Relaxed structures from a DFT study of Ga on Al's site at the Sb core of the 30° Shockley partial in AlSb (F-43m)

They can include metastable forms and reference structures, such as a clean host or a free molecule. Learned potentials proposed many of the starting structures, and made any amorphous part.

The defect in the dipole's cell (Al287GaSb288), relaxed in r2SCAN:
576
Lattice="23.3494 -21.4254 1.0394 22.1577 21.4254 -0.9375 0 0 17.4789" pbc="T T T"
Sb 13.611 10.25 -0.399
Al 16.154 11.132 -0.262
Al 31.293 11.138 -0.33
Sb 18.73 6.685 -0.211
Sb 26.309 6.668 -0.178
Al 21.26 7.564 -0.176
Al 28.825 7.553 -0.238
Sb 21.23 10.238 -0.19
Sb 28.79 10.225 -0.241
Al 23.755 11.123 -0.185
Sb 16.183 13.813 -0.234
Al 18.723 14.699 -0.156
Al 26.273 14.688 -0.179
Sb 23.87 3.105 -0.091
Al 18.801 4.013 -0.139
Al 26.385 3.996 -0.118
Sb 23.755 13.799 -0.146
Sb 18.791 17.375 -0.063
Sb 26.299 17.364 -0.096
Al 24 0.434 0.04
Al 21.33 18.283 -0.036
Sb 14.113 -0.485 0.139
Al 16.569 0.46 0.051
Al 14.139 -3.168 0.3
Al 29.27 -3.117 0.254
Sb 31.912 -7.56 0.422
Sb 34.465 -3.908 0.417
Al 11.684 -6.869 0.499
Al 34.444 -6.612 0.524
Sb 11.711 -4.239 0.507
Sb 9.135 -7.632 0.642
Al 6.644 -3.151 0.772
Al 37.026 -3.064 0.911
Sb 6.703 -0.459 0.934
Al 4.253 0.485 1.046
Sb 44.901 -0.462 1.167
Al 42.401 0.448 1.232
Sb 4.61 3.143 1.321
Sb 37.194 -0.404 1.367
Al 7.178 4.013 1.394
Sb 7.239 6.692 1.495
Al 37.579 4.079 1.616
Sb 37.619 6.742 1.656
Al 9.79 7.549 1.702
Sb 12.447 3.06 1.835
Sb 35.072 3.258 1.81
Al 32.586 7.618 1.805
Sb 32.567 10.279 1.831
Al 12.344 11.174 1.761
Sb 14.91 6.681 1.868
Sb 30.094 6.678 1.939
Sb 17.429 10.246 1.936
Sb 10.446 -0.663 1.991
Al 14.97 4.003 1.954
Al 30.159 4.002 2.004
Sb 22.526 6.672 2.018
Al 17.447 7.569 1.96
Al 25.048 7.556 2.007
Sb 25.013 10.23 1.996
Al 19.964 11.13 1.993
Al 27.531 11.114 1.952
Sb 19.978 13.807 2.032
Sb 27.522 13.786 1.987
Al 22.506 14.698 2.05
Sb 32.741 -0.452 2.12
Sb 20.076 3.115 2.069
Sb 27.653 3.107 2.07
Al 22.599 3.999 2.082
Sb 22.56 17.375 2.142
Al 25.084 18.282 2.117
Sb 25.302 -0.459 2.22
Al 20.238 0.447 2.244
Al 27.813 0.434 2.181
Sb 17.731 -0.449 2.292
Ga 12.826 0.441 2.254
Sb 20.401 -18.297 2.396
Al 22.921 -17.39 2.359
Sb 22.992 -14.714 2.441
Al 22.99 -6.688 2.449
Sb 22.928 -4.014 2.375
Al 17.877 -3.122 2.403
Al 25.45 -3.129 2.381
Al 17.972 -13.805 2.506
Al 25.519 -13.823 2.452
Sb 17.976 -11.134 2.533
Sb 25.546 -11.146 2.483
Al 28.078 -10.259 2.53
Al 20.493 -10.248 2.484
Sb 20.47 -7.575 2.465
Sb 28.072 -7.582 2.5
Al 15.42 -6.707 2.549
Sb 15.376 -4.031 2.497
Sb 30.564 -4.011 2.481
Al 33.091 -3.076 2.533
Al 30.605 -6.687 2.582
Al 10.401 -3.278 2.617
Al 35.055 0.719 2.619
Sb 33.166 -11.179 2.69
Al 12.935 -10.289 2.675
Sb 12.92 -7.626 2.71
Sb 35.716 -7.554 2.741
Al 7.874 -6.755 2.841
Sb 7.888 -4.09 2.905
Al 38.266 -6.699 2.981
Al 8.17 0.461 3.002
Sb 38.325 -4.021 3.07
Al 40.888 -3.142 3.17
Sb 3.082 -0.461 3.238
Al 0.589 0.458 3.301
Sb 41.152 -0.473 3.398
Al 38.655 0.4 3.503
Sb 8.502 3.086 3.563
Sb 38.803 3.102 3.751
Al 11.08 3.909 3.944
Sb 11.076 6.615 3.916
Al 36.366 7.61 3.861
Al 33.868 4.178 4.005
Sb 33.828 6.818 3.996
Al 13.609 7.555 4.029
Sb 13.612 10.25 3.972
Al 31.308 11.138 4.036
Al 28.833 7.566 4.128
Sb 28.797 10.238 4.126
Al 16.152 11.138 4.11
Sb 16.173 13.822 4.141
Sb 16.257 3.116 4.179
Sb 31.426 3.106 4.176
Al 18.793 4.003 4.235
Al 26.387 3.997 4.249
Sb 18.724 6.677 4.16
Sb 26.319 6.671 4.189
Al 21.255 7.561 4.195
Sb 21.231 10.237 4.179
Al 23.757 11.126 4.185
Sb 23.767 13.803 4.222
Al 18.714 14.7 4.22
Al 26.288 14.696 4.189
Al 31.52 0.41 4.33
Sb 23.875 3.108 4.275
Sb 18.772 17.377 4.319
Sb 26.342 17.377 4.27
Al 21.308 18.282 4.34
Sb 21.536 -0.453 4.417
Sb 29.019 -0.461 4.412
Al 24.04 0.438 4.396
Al 16.408 0.453 4.442
Sb 24.165 -18.289 4.538
Al 19.146 -17.399 4.597
Al 26.702 -17.385 4.553
Sb 26.781 -14.709 4.641
Al 21.731 -13.822 4.634
Sb 24.258 -7.58 4.643
Sb 19.15 -4.018 4.584
Sb 26.73 -4.023 4.589
Al 21.66 -3.124 4.551
Al 29.256 -3.123 4.631
Sb 13.88 -0.463 4.553
Sb 19.213 -14.719 4.673
Al 29.32 -13.823 4.709
Sb 21.749 -11.144 4.666
Sb 29.359 -11.14 4.729
Al 16.719 -10.254 4.73
Al 24.274 -10.255 4.664
Sb 16.697 -7.585 4.718
Al 19.208 -6.691 4.652
Al 26.787 -6.697 4.671
Al 14.096 -3.136 4.668
Sb 14.214 -11.16 4.827
Al 31.9 -10.251 4.849
Sb 31.917 -7.556 4.791
Sb 34.483 -3.906 4.781
Al 11.625 -6.695 4.876
Al 34.451 -6.611 4.89
Sb 11.589 -3.997 4.89
Sb 9.13 -7.619 5.011
Al 6.71 -3.155 5.136
Sb 6.978 -0.472 5.24
Al 35.116 0.718 5.234
Al 37.067 -3.098 5.259
Al 4.448 0.455 5.376
Sb 44.821 -0.461 5.562
Al 42.323 0.45 5.639
Sb 37.431 -0.472 5.715
Sb 4.639 3.128 5.68
Al 7.195 4.005 5.745
Sb 7.249 6.687 5.853
Al 37.606 4.082 5.956
Sb 37.628 6.743 6.025
Sb 35.116 3.235 6.134
Al 9.796 7.549 6.064
Al 12.344 11.176 6.13
Sb 12.399 3.05 6.218
Sb 14.899 6.666 6.243
Al 32.579 7.628 6.208
Sb 32.565 10.287 6.214
Al 14.946 3.982 6.332
Al 30.148 4.007 6.342
Sb 30.088 6.683 6.308
Al 17.439 7.56 6.33
Sb 17.427 10.239 6.303
Al 27.53 11.109 6.323
Sb 20.082 3.116 6.436
Sb 27.644 3.107 6.44
Sb 22.529 6.672 6.385
Al 25.05 7.555 6.373
Sb 25.012 10.227 6.365
Al 19.962 11.125 6.361
Sb 19.982 13.802 6.397
Sb 27.515 13.779 6.363
Al 22.51 14.697 6.414
Sb 32.96 -0.392 6.473
Al 22.604 3.999 6.45
Sb 22.569 17.374 6.5
Al 25.092 18.287 6.471
Sb 17.758 -0.455 6.592
Sb 25.27 -0.462 6.611
Al 20.259 0.447 6.576
Al 27.77 0.434 6.583
Al 22.908 -17.389 6.733
Sb 20.384 -18.295 6.77
Sb 22.986 -14.712 6.813
Al 25.513 -13.814 6.824
Sb 20.468 -7.574 6.842
Al 22.988 -6.689 6.823
Sb 15.377 -4.035 6.836
Sb 22.924 -4.017 6.752
Sb 30.59 -3.988 6.845
Al 17.878 -3.126 6.757
Al 25.445 -3.131 6.755
Al 12.661 0.431 6.798
Al 17.978 -13.802 6.873
Sb 17.978 -11.132 6.907
Sb 25.547 -11.137 6.852
Al 28.081 -10.251 6.903
Al 20.494 -10.247 6.857
Sb 28.082 -7.571 6.87
Al 15.425 -6.709 6.903
Al 30.618 -6.671 6.949
Al 33.122 -3.041 6.89
Al 12.934 -10.292 7.01
Sb 12.924 -7.63 7.004
Sb 33.168 -11.18 7.057
Sb 35.712 -7.552 7.114
Al 7.867 -6.768 7.22
Al 10.373 -3.279 7.193
Sb 7.864 -4.107 7.312
Al 38.259 -6.695 7.362
Sb 38.306 -4.014 7.469
Sb 3.127 -0.453 7.529
Al 40.866 -3.132 7.553
Al 0.628 0.459 7.616
Al 8.002 0.487 7.558
Sb 10.369 -0.662 7.809
Sb 41.058 -0.456 7.821
Al 38.552 0.475 7.964
Sb 8.463 3.115 7.954
Sb 38.786 3.149 8.136
Al 36.362 7.616 8.227
Al 11.056 3.928 8.325
Al 33.867 4.056 8.348
Sb 11.065 6.627 8.29
Sb 13.612 10.252 8.34
Sb 33.853 6.728 8.354
Al 13.605 7.558 8.399
Al 31.293 11.138 8.41
Sb 16.276 3.115 8.545
Sb 31.391 3.134 8.534
Sb 18.73 6.685 8.528
Al 28.825 7.553 8.502
Sb 21.23 10.238 8.55
Sb 28.79 10.225 8.498
Al 16.155 11.133 8.477
Sb 16.183 13.814 8.506
Al 31.606 0.471 8.616
Sb 23.87 3.105 8.648
Al 18.801 4.013 8.601
Al 26.385 3.996 8.622
Sb 26.309 6.668 8.561
Al 21.26 7.564 8.564
Al 23.755 11.123 8.555
Sb 23.755 13.798 8.594
Al 18.723 14.699 8.584
Al 26.273 14.688 8.56
Sb 26.299 17.364 8.643
Sb 29.098 -0.451 8.746
Sb 18.791 17.376 8.677
Al 21.33 18.283 8.703
Sb 21.487 -0.452 8.798
Al 23.999 0.434 8.779
Al 16.571 0.458 8.785
Sb 24.175 -18.289 8.898
Al 26.711 -17.387 8.908
Al 21.645 -3.123 8.922
Sb 14.116 -0.488 8.869
Al 19.145 -17.393 8.976
Sb 19.212 -14.714 9.047
Sb 26.785 -14.711 9.001
Al 21.731 -13.82 9.007
Sb 21.754 -11.143 9.037
Al 24.277 -10.252 9.035
Sb 24.265 -7.577 9.012
Al 19.194 -6.688 9.024
Al 26.793 -6.69 9.039
Sb 19.131 -4.013 8.956
Sb 26.741 -4.015 8.956
Al 14.141 -3.169 9.036
Al 29.27 -3.117 8.993
Al 29.327 -13.834 9.072
Sb 29.36 -11.148 9.096
Al 16.707 -10.253 9.1
Sb 16.679 -7.58 9.091
Sb 14.19 -11.138 9.196
Al 31.899 -10.255 9.217
Sb 31.912 -7.56 9.162
Al 11.684 -6.869 9.238
Sb 11.711 -4.238 9.246
Sb 34.465 -3.908 9.156
Al 34.444 -6.612 9.264
Sb 9.135 -7.632 9.381
Al 6.643 -3.151 9.511
Al 37.026 -3.064 9.65
Sb 6.697 -0.457 9.672
Al 4.249 0.486 9.785
Sb 44.901 -0.461 9.906
Al 42.401 0.448 9.972
Sb 37.195 -0.404 10.106
Sb 4.609 3.143 10.06
Al 7.177 4.013 10.134
Sb 7.238 6.692 10.235
Al 37.579 4.08 10.356
Sb 37.619 6.742 10.395
Al 9.79 7.55 10.442
Sb 35.072 3.258 10.549
Al 32.586 7.618 10.544
Al 12.344 11.174 10.501
Sb 12.44 3.074 10.565
Sb 14.911 6.684 10.608
Sb 32.567 10.279 10.57
Sb 10.436 -0.67 10.735
Al 14.968 4.007 10.692
Al 30.159 4.001 10.744
Sb 30.094 6.678 10.678
Al 17.448 7.57 10.7
Al 25.047 7.556 10.747
Sb 17.43 10.247 10.675
Sb 25.013 10.229 10.736
Al 19.964 11.13 10.732
Al 27.531 11.113 10.691
Sb 27.521 13.785 10.727
Sb 20.075 3.115 10.808
Sb 27.653 3.107 10.81
Al 22.598 3.999 10.821
Sb 22.526 6.672 10.757
Sb 19.978 13.807 10.772
Al 22.506 14.698 10.789
Sb 32.741 -0.452 10.859
Al 27.812 0.434 10.921
Sb 22.56 17.375 10.882
Al 25.083 18.282 10.856
Sb 25.301 -0.459 10.959
Sb 17.729 -0.449 11.031
Al 12.821 0.448 10.99
Al 20.236 0.447 10.983
Sb 20.401 -18.297 11.135
Al 22.92 -17.39 11.098
Sb 22.928 -4.014 11.115
Al 17.877 -3.122 11.143
Al 25.45 -3.129 11.12
Sb 22.992 -14.714 11.181
Al 17.972 -13.804 11.245
Al 25.519 -13.823 11.192
Sb 25.546 -11.146 11.222
Al 20.493 -10.247 11.223
Sb 20.469 -7.574 11.205
Sb 28.072 -7.582 11.24
Al 22.99 -6.687 11.188
Sb 15.376 -4.031 11.236
Sb 30.565 -4.011 11.22
Sb 17.976 -11.133 11.272
Al 28.079 -10.26 11.27
Al 15.419 -6.706 11.288
Al 30.605 -6.688 11.322
Al 33.091 -3.076 11.272
Sb 33.166 -11.178 11.43
Al 12.935 -10.29 11.414
Sb 12.92 -7.626 11.449
Al 10.399 -3.284 11.358
Al 35.056 0.719 11.358
Sb 35.716 -7.554 11.481
Al 7.873 -6.757 11.58
Sb 7.885 -4.093 11.644
Al 38.266 -6.699 11.72
Al 8.163 0.458 11.741
Sb 38.325 -4.02 11.81
Al 40.888 -3.142 11.91
Sb 3.081 -0.461 11.977
Al 0.588 0.458 12.041
Sb 41.152 -0.473 12.138
Al 38.655 0.4 12.243
Sb 8.502 3.084 12.302
Sb 38.803 3.102 12.49
Al 36.366 7.61 12.6
Al 11.078 3.912 12.683
Al 33.868 4.178 12.745
Sb 11.075 6.616 12.656
Sb 33.828 6.818 12.735
Sb 13.612 10.25 12.711
Al 13.609 7.555 12.769
Al 16.152 11.138 12.849
Al 31.308 11.138 12.776
Sb 16.255 3.114 12.918
Sb 31.426 3.106 12.916
Sb 18.724 6.677 12.9
Sb 26.318 6.671 12.928
Al 21.255 7.561 12.935
Al 28.833 7.566 12.868
Sb 21.23 10.237 12.919
Sb 28.797 10.238 12.866
Al 23.756 11.125 12.924
Sb 16.173 13.822 12.88
Al 26.288 14.696 12.929
Sb 23.874 3.108 13.015
Al 18.791 4.002 12.974
Al 26.386 3.997 12.988
Sb 23.766 13.803 12.962
Al 18.714 14.7 12.959
Sb 26.341 17.376 13.01
Al 24.038 0.438 13.136
Al 31.52 0.41 13.069
Sb 18.772 17.377 13.059
Al 21.308 18.282 13.079
Sb 21.534 -0.453 13.157
Sb 29.019 -0.461 13.151
Al 16.407 0.45 13.184
Sb 24.165 -18.289 13.278
Al 19.145 -17.399 13.337
Al 26.701 -17.385 13.292
Sb 19.149 -4.018 13.324
Sb 26.729 -4.023 13.328
Al 21.659 -3.124 13.291
Sb 13.878 -0.47 13.301
Sb 19.213 -14.719 13.413
Sb 26.781 -14.709 13.381
Al 21.731 -13.822 13.374
Al 29.32 -13.823 13.45
Sb 21.749 -11.144 13.405
Al 24.274 -10.255 13.403
Sb 24.258 -7.58 13.382
Al 19.208 -6.69 13.392
Al 26.787 -6.697 13.411
Al 14.098 -3.14 13.411
Al 29.256 -3.123 13.37
Sb 29.359 -11.141 13.469
Al 16.719 -10.254 13.469
Sb 16.696 -7.584 13.458
Sb 31.917 -7.557 13.531
Sb 34.484 -3.906 13.521
Sb 14.214 -11.16 13.566
Al 31.9 -10.252 13.59
Al 11.625 -6.697 13.616
Al 34.451 -6.611 13.63
Sb 11.59 -3.999 13.63
Sb 9.129 -7.619 13.75
Al 6.709 -3.157 13.876
Al 37.067 -3.098 13.999
Sb 6.976 -0.474 13.981
Al 35.116 0.718 13.974
Al 4.447 0.455 14.115
Sb 44.822 -0.461 14.302
Al 42.323 0.45 14.379
Sb 4.64 3.128 14.419
Sb 37.431 -0.472 14.455
Al 7.196 4.003 14.484
Sb 7.249 6.686 14.592
Al 37.606 4.082 14.695
Sb 37.628 6.743 14.764
Al 9.797 7.546 14.806
Sb 35.116 3.235 14.873
Al 32.579 7.628 14.947
Al 12.344 11.175 14.87
Sb 12.399 3.049 14.957
Sb 14.898 6.665 14.982
Sb 30.087 6.683 15.047
Sb 17.427 10.239 15.042
Sb 32.565 10.286 14.954
Al 14.945 3.982 15.071
Al 30.148 4.007 15.081
Sb 22.528 6.672 15.125
Al 17.439 7.559 15.069
Al 25.05 7.554 15.113
Sb 25.012 10.227 15.105
Al 19.962 11.124 15.101
Al 27.53 11.109 15.062
Sb 19.982 13.802 15.136
Sb 27.515 13.779 15.102
Sb 32.961 -0.392 15.212
Sb 20.082 3.115 15.175
Sb 27.644 3.107 15.179
Al 22.603 3.999 15.19
Al 22.509 14.697 15.154
Sb 22.568 17.374 15.24
Al 25.092 18.286 15.211
Sb 17.756 -0.455 15.335
Al 20.257 0.447 15.317
Al 27.77 0.435 15.322
Sb 25.27 -0.462 15.351
Sb 20.385 -18.295 15.51
Al 22.908 -17.389 15.472
Sb 22.924 -4.016 15.491
Al 17.878 -3.126 15.497
Al 25.444 -3.131 15.494
Al 12.664 0.43 15.544
Sb 22.986 -14.712 15.552
Al 17.978 -13.802 15.612
Al 25.513 -13.814 15.563
Sb 17.978 -11.132 15.647
Sb 25.547 -11.138 15.592
Al 28.081 -10.251 15.642
Al 20.494 -10.247 15.596
Sb 20.467 -7.574 15.581
Sb 28.082 -7.571 15.609
Al 15.425 -6.71 15.644
Al 22.988 -6.689 15.562
Sb 15.378 -4.035 15.579
Sb 30.59 -3.988 15.584
Al 33.122 -3.041 15.629
Al 12.934 -10.293 15.75
Sb 12.924 -7.631 15.744
Al 30.618 -6.671 15.689
Sb 33.168 -11.182 15.798
Sb 35.712 -7.553 15.854
Al 10.374 -3.279 15.932
Al 7.868 -6.768 15.959
Al 38.259 -6.695 16.102
Sb 7.864 -4.107 16.051
Sb 38.306 -4.014 16.208
Al 40.866 -3.132 16.293
Sb 3.128 -0.454 16.271
Al 8.003 0.485 16.296
Al 0.629 0.459 16.357
Sb 10.37 -0.662 16.547
Sb 41.058 -0.456 16.561
Al 38.552 0.475 16.703
Sb 8.463 3.113 16.693
Sb 38.786 3.149 16.875
Sb 11.067 6.62 17.032
Al 36.362 7.616 16.967
Al 11.059 3.917 17.071
Al 33.867 4.056 17.088
Sb 33.853 6.728 17.094
Al 13.604 7.556 17.139
Sb 16.277 3.116 17.284
Sb 31.391 3.134 17.274
Al 31.607 0.471 17.355
Sb 21.488 -0.452 17.538
Sb 29.098 -0.451 17.485
Sb 24.176 -18.289 17.637
Al 26.712 -17.388 17.648
Al 19.145 -17.393 17.716
Sb 26.785 -14.711 17.74
Al 21.731 -13.82 17.746
Sb 19.131 -4.013 17.696
Sb 26.741 -4.015 17.695
Al 21.645 -3.123 17.662
Sb 19.212 -14.714 17.786
Al 29.327 -13.834 17.812
Sb 21.754 -11.143 17.776
Sb 29.36 -11.149 17.836
Al 16.707 -10.254 17.839
Al 24.277 -10.253 17.775
Sb 16.68 -7.581 17.831
Sb 24.265 -7.577 17.751
Al 19.194 -6.688 17.764
Al 26.793 -6.69 17.779
Sb 14.191 -11.139 17.936
Al 31.899 -10.255 17.957
